Simulation summary

Compound; Symmetry; Case; Functional; Remark; Result
amorphous InGaZnO4 with a low mass density of 5.24 g cm⁻³; -; O atom (bonded to 1 In, 1 Ga and 1 Zn at 1.81 to 2.10 Å), defect-free, quenched sample 1; DFT-r2SCAN; "such values missed their lab check; a learned potential made the glass"; "¹⁷O quadrupolar coupling constant C_Q 5.23 MHz; EFG asymmetry parameter η 0.30"
isolated slab with 8 metal-atom layers built from bulk ferroelectric Pca21 HfO2 in the (110) orientation; -; polar axis c, with 2 × (O replaced by 2 F) on each face per 36 Å² cell; r²SCAN+rVV10; not checked against measurements; "average net cation charge from Bader analysis in cation layer 1 from the surface, mean of both surfaces 2.70 e; average net cation charge from Bader analysis in cation layer 2 from the surface, mean of both surfaces 2.67 e; average net cation charge from Bader analysis in cation layer 3 from the surface, mean of both surfaces 2.66 e; average net cation charge from Bader analysis in cation layer 4 from the surface, mean of both surfaces 2.66 e"
amorphous In-Ga-Zn-O (In:Ga:Zn = 1:3:6); -; 21 Ga atoms, defect-free, quenched sample 2; DFT-r2SCAN; "not checked against measurements; a learned potential made the glass"; "mean Ga 1s core-level binding-energy shift in the initial-state approximation for the 16 sites bonded to 4 O, with respect to the mean of all Ga sites -0.03 eV; mean Ga 1s core-level binding-energy shift in the initial-state approximation for the 5 sites bonded to 5 O, with respect to the mean of all Ga sites 0.08 eV"
CdI2-type VI2; P-3m1; -; rev-vdW-DF2; open d shells are described poorly without a U; shortest I-V interatomic distance 2.833 Å
gaseous Ru(allyl)(CO); -; name: (allyl)(carbonyl)ruthenium; binary-encounter-Bethe (BEB) theory on Hartree-Fock orbitals with an ωB97M-V threshold; "not checked against measurements; Hartree-Fock's electronic state may differ from DFT's"; "maximum total electron ionization cross section σ_max 15.9 Å²; position of the maximum in the electron ionisation cross-section 78 eV"
gas-phase DEA reaction AlH2(PH3) + e⁻ → AlH(PH3) + H⁻; -; -; B2GP-PLYP-D3(BJ)//ωB97X-D3(BJ); not checked against measurements; thermochemical onset at 0 K 1.86 eV
*MoO2(CH3)Br + *H → *MoO2Br + *CH4 on Mo(110); -; -; optB88-vdW//rev-vdW-DF2; "the same calculation in rev-vdW-DF2 missed its lab check; only an estimate, as no saddle converged"; activation energy relative to the separately adsorbed reactants 1.61 eV
amorphous Si3N4, surface groups: 4.3 NH2/nm² + 4.3 NH/nm²; -; "reaction N-H* + Hf(MeCp)2Me2 → N-Hf(MeCp)2Me* + CH4 (Hf(MeCp)2Me2 = dimethylbis(methylcyclopentadienyl)hafnium) at a full inhibitor layer of acetylacetone (enol) (bound by Hacac + NH2* → C5H7O2* + NH3; 3.4 per nm²), 1.16 nm² cell, gas at 10 Pa"; transition-state theory on optB88-vdW//r²SCAN+rVV10; "not checked against measurements; from a constrained structure, not a true saddle; its edge-sharing tetrahedra may be unusually reactive; one patch of a glass that a learned potential made; the final products' energy is unknown; the slab has a lower form; with estimated vibrations"; "log10 of the net rate per site in s⁻¹ at 150 °C, ignoring competing reactions -93.6; log10 of the net rate per site in s⁻¹ at 250 °C, ignoring competing reactions -76.4; log10 of the net rate per site in s⁻¹ at 350 °C, ignoring competing reactions -64.6"
interstitial O at the coincidence interface of tetragonal MoSi2(110) with Ti(0001); -; most stable interstitial site, one solute atom per 0.71 nm², matched at 4:9 surface cells, rotated by 0.1°, Ti strained by 2.8% and 2.5%; DFT-r2SCAN; "not checked against measurements; an idealized interface, with no sites tried inside the Ti"; segregation energy, E_seg, with the solute at an interstitial site in bulk MoSi2 as reference (negative for attraction) -6.00 eV
In-Ga-O in the amorphous phase (In:Ga at. ratio 1:5); -; "Ga atom (bonded to 4 O; 3.83 Å from the defect) at an O vacancy (charge +2; the missing O was bonded to 3 Ga; nearest metals Ga at 2.0 Å, Ga at 2.1 Å, Ga at 2.5 Å, In at 3.0 Å and Ga at 3.3 Å)"; DFT-r2SCAN; "not checked against measurements; a learned potential made the glass; without the cell's charged background, about 0.2 eV higher per unit of positive charge; with the core hole its sign may differ"; "Ga 1s binding energy shift in the initial-state approximation, relative to the Ga mean in the pristine film 0.50 eV; initial-state Ga 1s core-level shift (CLS) from the same atom's binding energy in the pristine structure -0.08 eV"
gas-phase oxidative addition Rh(C2H4)2(acac) + H2 → RhH2(C2H4)2(acac); -; acac: acetylacetonate; r²SCAN-D4//ωB97X-D3(BJ); the same calculation in ωB97M-V missed its lab check on transition metals' reaction enthalpies; ΔH of reaction at 298 K 20.6 kJ mol⁻¹
thermal ALD of CuAl2 on Al-terminated θ-CuAl2(001) from Cu(P(CH3)3)Cp, then Al(N(CH3)2)3, then H2; -; doses: 10 Pa for 2 s then 100 Pa for 10 s then 100 Pa for 10 s, with 5 s purges; a mean-field microkinetic model on optB88-vdW//rev-vdW-DF2 (worse than guessing on published processes); "this model missed its lab check; the precursor already loosens a ligand as it lands; the model has no sink for the precursor's carbon, so any that stays limits growth; saturation is unsure, as dense layers rebuild the surface; self-limited growth, off the film's composition, with solid C favoured; not yet steady"; "net areal density of Al atoms added per cycle at 100 °C 0.025 atoms/nm²; net areal density of Cu atoms added per cycle at 100 °C 0.25 atoms/nm²"
amorphous In-Ga-Zn-O (In:Ga:Zn = 1:2:1); -; "O atom (bonded to 2 Ga and 1 Zn; 3.00 Å from the defect) at an O vacancy (charge +2; the missing O was bonded to 1 In, 1 Ga and 1 Zn; nearest metals Zn at 2.1 Å, Ga at 2.7 Å, In at 2.9 Å, Zn at 3.4 Å and Ga at 3.5 Å)"; LAK on r²SCAN geometries; "such values missed their lab check; a learned potential made the glass; includes a lasting rearrangement of the glass"; ¹⁷O quadrupolar coupling constant C_Q -3.62 MHz
amorphous Ta2O5 with 4.7 OH per nm²; -; "bis(ethylcyclopentadienyl)ruthenium adsorbed on a full inhibitor layer of acetic acid (bound by AcOH + OH* → C2H3O2* + H2O; 3.9 per nm²), less one molecule per cell,, 1.27 nm² cell"; transition-state theory on HSE06-D3(BJ)//r²SCAN+rVV10; "not checked against measurements; one patch of a glass that a learned potential made; the slab has a lower form; with estimated vibrations"; "Arrhenius Ea for molecular desorption at 250 °C 1.50 eV; common logarithm of k_des in s⁻¹ for the molecularly adsorbed species leaving intact at 150 °C 0.4; common logarithm of k_des in s⁻¹ for the molecularly adsorbed species leaving intact at 250 °C 3.8; common logarithm of k_des in s⁻¹ for the molecularly adsorbed species leaving intact at 350 °C 6.1"
gas-phase reaction BH2(NEt2) → BH(NEt2) + H; -; -; a collision-limit estimate on CCSD(T)//PBE0-D3(BJ); not checked against measurements; "upper limit of log10 k∞ (k∞ in s⁻¹) at 200 °C -31.8; upper limit of log10 k∞ (k∞ in s⁻¹) at 300 °C -23.2; upper limit of log10 k∞ (k∞ in s⁻¹) at 400 °C -17.2"
gas-phase reaction Al(CH3CH(CH2)CH3)2(MeCp) → Al(CH3CH(CH2)CH3)2 + MeCp; -; -; a collision-limit estimate on PBE0-D3(BJ) with Lindemann falloff; not checked against measurements; log10(k_max / s⁻¹) at 300 °C in 100 Pa N2, with k_max an upper bound on the rate constant -8.9
fcc Ir; -; Cr-vacancy complex (v_{Ir}–Cr_{Ir}), in the lowest form on its migration path; DFT-r2SCAN; -; "m_loc (solute) 2.2 μB; change in total magnetic moment due to the defect 0.8 μB"
fluorinated α-Al2O3(0001) with 15.3×10¹⁴ F/cm²; -; reaction Al(HCOO)2* + F* + HCOOH(g) → Al(HCOO)3* + HF(g) at a top Al atom (originally bonded to 3 O and 3 F), 1.37 nm² cell; ωB97M-V//r²SCAN+rVV10; not checked against measurements; ΔE of ligand uptake 0.09 eV
In-Zn-O in the amorphous phase (In:Zn at. ratio 1:5); -; "O atom (bonded to 1 In and 2 Zn; 3.24 Å from the defect) at an O vacancy holding two H (charge 0; as two H on metals; the missing O was bonded to 3 In; nearest metals In at 2.0 Å, In at 2.3 Å, In at 2.8 Å, Zn at 3.5 Å and Zn at 3.6 Å)"; HSE06 on r²SCAN geometries; "such values missed their lab check; a learned potential made the glass"; ¹⁷O quadrupolar coupling constant C_Q 3.87 MHz
gaseous RhCp(CNMe); -; name: (cyclopentadienyl)(methyl isocyanide)rhodium; binary-encounter-Bethe (BEB) theory on Hartree-Fock orbitals with an ωB97M-V threshold; "not checked against measurements; Hartree-Fock's electronic state may differ from DFT's; a ground state's spin is unsure"; "total EI cross section (50 eV) 22.1 Å²; total EI cross section (70 eV) 23.4 Å²; total EI cross section (100 eV) 22.8 Å²; total EI cross section (200 eV) 18.3 Å²; total EI cross section (500 eV) 10.9 Å²; total EI cross section (1000 eV) 6.62 Å²"
elementary step AlHCl2* + * → AlHCl* + Cl* on RuAl(100) with Al termination; -; -; rev-vdW-DF2; -; "Al-Cl bond length in the transition state (breaking bond) 3.40 Å; transition-state imaginary-mode wavenumber with immobile slab atoms, sign dropped 38 cm^-1; q_Bader(ads) at the TS -1.82 e; zero-point energy correction to the forward activation energy -0.03 eV"
gaseous TeO2F; -; name: fluorodioxotellurium; ωB97M-V without VV10//ωB97X-D3(BJ); -; electric dipole moment 3.92 D
pair of neutral Hf and Au atoms in vacuum; -; lowest electronic state found, spin-unrestricted; scalar-relativistic r²SCAN; -; "spin-squared expectation value ⟨S²⟩ at 0.45 Å 3.76; spin-squared expectation value ⟨S²⟩ at 0.5 Å 0.76; spin-squared expectation value ⟨S²⟩ at 0.6 Å 0.75; spin-squared expectation value ⟨S²⟩ at 0.7 Å 0.76; spin-squared expectation value ⟨S²⟩ at 0.8 Å 3.77; spin-squared expectation value ⟨S²⟩ at 0.9 Å 3.76"
tetragonal (P42/nmc) HfO2 with Al on 6.25% of the cation sites and compensating vacancies on 1.56% of the O sites, with the dopants filling adjacent cation planes in turn, normal to the polar phase's c axis; -; stress-free, Hf30Al2O63 cell; DFT (LDA); "the same calculation in r2SCAN+rVV10 missed its lab check; the tetragonal cell is distorted, and is tetragonal only on average"; relative energy with respect to the ferroelectric Pca2_1 phase 16.4 meV per formula unit
gas-phase reaction Cu(hfac)(cod) → Cu(cod) + hfac; -; cod: 1,5-cyclooctadiene, hfac: hexafluoroacetylacetonate; a collision-limit estimate on r²SCAN-D4//PBE0-D3(BJ) with Lindemann falloff; not checked against measurements; log10(k_max / s⁻¹) at 300 °C in 100 Pa N2, with k_max an upper bound on the rate constant -24.8
CH3C(C)O(a) → CH3CC(a) + O(a) on the Cu(111) facet; -; -; r²SCAN+rVV10//rev-vdW-DF2; not checked against measurements; reaction energy at infinite separation of the adsorbed species 0.09 eV
bare W(110) surface; -; "tetrakis(tert-butoxo)hafnium adsorbed on a full inhibitor layer of 3-hexyne (bound by hexyne → C6H9* + ½ H2; 3.4 per nm²), 1.48 nm² cell"; r²SCAN+rVV10; -; "shortest intermolecular H···H contact (molecule to inhibitor) 2.08 Å; Hf height of the precursor above the pristine layer's top heavy atom 3.8 Å; total Bader charge of the adsorbed molecule 0.01 e"
Ti-site Fe dopant–oxygen vacancy complex at the 180° (100) domain wall in tetragonal PbTiO3; -; with a and b clamped to SrTiO3, charge +1, defect at (0.5, 0.5, 0.5) and (0.5, 0, 0.5) of the non-polar parent's cell, one defect per 65 Å² of wall, wall moving held flat; r²SCAN on r²SCAN+rVV10 geometries; "not checked against measurements; uncorrected for its images' field, which can attract the wall"; "activation energy for the domain wall to step through the defect (easier direction) 0.232 eV; Eb (wall step through the defect, harder direction) 0.233 eV; ΔE_barrier for the DW to pass the defect, overall, easier direction 0.622 eV; overall migration barrier of the domain wall past the defect in the harder direction 0.622 eV"
clean InP(001)-(2×4) in the mixed-dimer model; -; "reaction GaCl3(g) → GaCl2* + Cl* (dissociative adsorption; GaCl2 goes to the P atom and Cl to the In atom) at the two atoms of one dimer (bare In and bare P), 2.77 nm² cell"; r²SCAN+rVV10; "this method missed its lab check on barriers; the saddle may be that of another motion"; "surface reaction barrier from the adsorbed reactant, E_act 0.44 eV; saddle-point energy relative to the separated reactants -1.67 eV; reverse barrier 0.00 eV; overall activation energy, largest rise from any state to a later one 0.44 eV"
a Ge dangling bond (backed by two Ge and one O) near the interface of HfO2 on Ge(001); -; 0.4 Å into the Ge from interface 2, the lower (001) face of Ge against HfO2, total charge 0, reaction: Ge• + H2 → Ge-H + H; LC-ωPBE; "one path at one site in one model; the released atom ends up bonded, not free; not checked against measurements"; "energy of the transition state with respect to the neutral dangling bond plus free H2 0.85 eV; reaction energy referenced to isolated reactants, with the products fully separated 1.22 eV"
NiSi2; Fm-3m; Co on Ni's site; r²SCAN + defect scattering theory; "not checked against measurements; the real crystal may never be dilute in its defects"; residual resistivity per atomic percent in the dilute limit 1.23 μΩ cm per at.%
a 4-atom Mo cluster on monolayer MoTe2; -; lowest form found, unreacted with the surface; r²SCAN+rVV10; "this method missed its lab check; an atom lies within the surface; includes the cost of raising sunken adatoms to the surface"; "energy per atom to break the cluster up completely into isolated adatoms on the surface -0.51 eV; energy required to detach a single atom from the cluster onto the bare surface as an isolated adatom 0.53 eV"